ωB97X-D3(BJ) gives gaseous GeH3(NH2) (name: aminogermane) a θ_max(H–Ge–N) of 114 degrees.